{"compound": "Pb2GeSi5", "space_group": "P3m1", "method": "r2SCAN", "ρ [g/cm3]": 5.236, "average distance from each atom to its closest neighbor [Å]": 2.477, "unit cell dimension a [Å]": 4.099, "unit-cell parameter c [Å]": 13.67, "mean bond length between the Pb site and its 4 nearest neighbours [Å]": 2.611}
{"compound": "KLiSe", "space_group": "P-6m2", "method": "PBEsol", "bulk elastic modulus [GPa]": 24}
{"compound": "CdGa2Se2Te2", "space_group": "C2", "method": "PBEsol", "remark": "doubtful", "static dielectric constant": 12.4}
{"compound": "Mg2SiO4", "space_group": "P-3m1", "method": "HSE06", "computed band-gap energy [eV]": 6.67, "experiment": "Mg2SiO4 (forsterite, Pnma): band gap 8.8 eV"}
{"compound": "MnAs2", "space_group": "Pnnm", "method": "PET-OMat-S (machine-learned potential)", "enthalpy of formation [eV per atom]": -0.20}
{"compound": "W5Au", "space_group": "Cmmm", "method": "PBEsol+SOC", "electronic DOS in a window of about ±0.2 eV centered on the Fermi energy [states/eV per atom]": 0.561}
{"compound": "Nb2GaC", "space_group": "R-3m", "method": "MS-PBEl", "electronic DOS in a window of about ±0.2 eV centered on the Fermi energy [states/eV per atom]": 0.437, "mean Fermi velocity ⟨vF⟩ [10⁵ m/s]": 4.913}
{"compound": "NaAlSe2", "space_group": "C2/c", "method": "HISS", "atomic volume [Å^3/atom]": 25.2}
{"compound": "PdAg", "space_group": "P-6m2", "method": "PET-OMAD-S (machine-learned potential)", "bulk elastic modulus [GPa]": 151}
{"compound": "Hg2Al", "space_group": "P21/m", "system": "at the lattice parameters of Ag2Al", "method": "N12", "electronic DOS in a window of about ±0.2 eV centered on the Fermi energy [states/eV per atom]": 0.329}
{"compound": "Al7P2AsSb4", "space_group": "R3m", "system": "on the lattice of Ga7P2AsSb4", "method": "mBEEF", "computed band-gap energy [eV]": 0.95}
{"compound": "AgTaO3", "space_group": "R-3c", "method": "PBEsol", "average lattice thermal conductivity at 300 K [W/m·K]": 4.519, "lattice thermal conductivity κ⊥ (normal to c) at 300 K [W/m·K]": 4.376, "lattice thermal conductivity parallel to c (300 K) [W/m·K]": 4.805, "orientation-averaged phonon thermal conductivity at 300 K for isotopically pure material [W/m·K]": 4.524}
{"compound": "Ga6AlN7", "space_group": "R3m", "method": "r2SCAN+D4", "orientationally averaged effective hole mass (harmonic average) [m_e]": 0.496}
{"compound": "Sc4Y3N7", "space_group": "R3m", "method": "r2SCAN", "remark": "doubtful", "static dielectric constant": 64.4}
{"compound": "Mg2Zn3STe4", "space_group": "R3m", "method": "HISS", "conduction-band effective mass [m_e]": 0.24}
{"compound": "Ag3CuAl6", "space_group": "P-3m1", "method": "r2SCAN", "ρ [g/cm3]": 5.788, "average distance from each atom to its closest neighbor [Å]": 2.704, "unit cell dimension a [Å]": 2.907, "unit-cell parameter c [Å]": 21.52, "mean bond length between the Cu site and its 12 nearest neighbours [Å]": 2.734}
{"compound": "Mg4LaY", "space_group": "F-43m", "method": "WC", "atomic volume [Å^3/atom]": 26.3}
{"compound": "Na2PbSe2", "space_group": "P-3m1", "method": "r2SCAN", "computed smallest valence-to-conduction band gap at the same k-point [eV]": 1.967}
{"compound": "CsAgCdSe2", "space_group": "Cmme", "method": "PBEsol+D3", "orientationally averaged effective hole mass (harmonic average) [m_e]": 0.798}
{"compound": "zincblende ZnSe", "method": "PBEsol", "unit cell dimension a [Å]": 5.630, "ρ [g/cm3]": 5.372, "average distance from each atom to its closest neighbor [Å]": 2.438, "average nearest-neighbor distance around Zn (CN = 4) [Å]": 2.438, "experiment": "a = 5.667 Å (zinc blende, 300 K), density 5.261 g/cm³ (zincblende)"}
{"compound": "Rh3Al5", "space_group": "P4mm", "system": "at the lattice parameters of Ag3Al5", "method": "r2SCAN", "computed band-gap energy [eV]": 0.00}
{"compound": "PbCd4Te2Se3", "space_group": "Cm", "method": "HSE06", "computed band-gap energy [eV]": 1.98}
{"compound": "HfZrTiSe6", "space_group": "P312", "system": "pressure: 1 GPa", "method": "r2SCAN+SOC", "remark": "doubtful: the gap is so narrow that the bands may be crossed or inverted", "computed band-gap energy [eV]": 0.06}
{"compound": "InScAl3N5", "space_group": "R3m", "method": "r2SCAN", "atomic volume [Å^3/atom]": 12.2}